[G₀W₀@r2SCAN, before the exciton] SrZnSnSe4 in Ama2: computed band gap by G0W0, before the exciton = 3.07 eV